DFT results

HSE06 on r2SCAN geometries predicts that one additional Ni atom in a densified amorphous SiO2 network (total charge 0, sample mean over the set of cells) (remark: not checked against measurements; the glass is a bond-switching model; an electronic state is unsure) has an activation barrier for moving 10 Å from the ground-state site of 1.92 eV.
r2SCAN+rVV10 on r2SCAN geometries predicts that a single interstitial Ir atom in a-Ta2O5 (total charge 0, sample mean over the set of cells) (remark: not checked against measurements; a learned potential made the glass) has an activation barrier for moving 10 Å from the ground-state site of 1.51 eV.
r2SCAN+rVV10 on r2SCAN geometries gives a single interstitial Ru atom in a-Ge2As3Se5 (total charge 0, sample mean over the set of cells) (remark: not checked against measurements; a learned potential made the glass; the guest binds to a flaw of the glass in some cells; the glass settles at the lowest site, which raises the barrier; a lower path may be missing) an activation barrier for moving 10 Å from the ground-state site of 2.27 eV.
r2SCAN predicts that an extra scandium atom in organosilicate glass (SiCOH) in which every Si bears one methyl group (total charge +1, sample mean over the set of cells) (remark: not checked against measurements; the glass is a bond-switching model; a lower path may be missing; a saddle is unconfirmed; charge or spin leaves the guest in some cells) has an activation barrier for moving 10 Å from the ground-state site of 4.35 eV.
PBEsol on r2SCAN geometries gives an extra Ca atom in silicon-rich hydrogenated amorphous silicon nitride (SiN:H) with 13% H (charge 0, mean over cells) (remark: not checked against measurements; the glass is a bond-switching model; charge or spin leaves the guest in some cells; a lower path may be missing) an activation barrier for moving 10 Å from the ground-state site of 2.20 eV.
PBEsol on r2SCAN geometries gives a single interstitial Cd atom in a-InGaZnO4 (total charge +2, sample mean over the set of cells) (remark: not checked against measurements; a learned potential made the glass; a lower path may be missing; the glass settles at the lowest site, which raises the barrier) an activation barrier for moving 10 Å from the ground-state site of 2.13 eV.
r2SCAN+rVV10 on r2SCAN geometries gives a single interstitial Al atom in a-Y2Si2O7 (total charge +3, sample mean over the set of cells) (remark: not checked against measurements; a learned potential made the glass; a lower path may be missing) an activation barrier for moving 10 Å from the ground-state site of 3.40 eV.
DD-PBE0 on r2SCAN geometries predicts that tungsten interstitial in hydrogenated SiCN glass, 21 at.% hydrogen (total charge 0, sample mean over the set of cells) (remark: not checked against measurements; the glass is a bond-switching model; the guest binds to a flaw of the glass in some cells; a lower path may be missing; the glass settles at the lowest site, which raises the barrier) has an activation barrier for moving 10 Å from the ground-state site of 5.44 eV.
r2SCAN predicts that an isolated Y atom dissolved in sp²-bonded a-BN (total charge +1, sample mean over the set of cells) (remark: not checked against measurements; the glass is a bond-switching model; may be too low, as a lower state was found; a lower path may be missing; the glass settles at the lowest site, which raises the barrier) has an activation barrier for moving 10 Å from the ground-state site of 3.78 eV.
r2SCAN+rVV10 on r2SCAN geometries gives a single interstitial Ni atom in a-Nb2O5 (total charge 0, sample mean over the set of cells) (remark: not checked against measurements; a learned potential made the glass; charge or spin leaves the guest in some cells; an electronic state is unsure) an activation barrier for moving 10 Å from the ground-state site of 1.12 eV.
r2SCAN+rVV10 on r2SCAN geometries predicts that an extra W atom in PSG with P:Si = 1:8 (total charge 0, sample mean over the set of cells) (remark: not checked against measurements; the glass is a bond-switching model; a lower path may be missing; an electronic state is unsure) has an activation barrier for moving 10 Å from the ground-state site of 4.80 eV.
HSE06 on r2SCAN geometries predicts that a single interstitial Sn atom in a-Si2N2O (total charge 0, sample mean over the set of cells) (remark: not checked against measurements; a learned potential made the glass; the guest binds to a flaw of the glass in some cells; an electronic state is unsure) has an activation barrier for moving 10 Å from the ground-state site of 4.40 eV.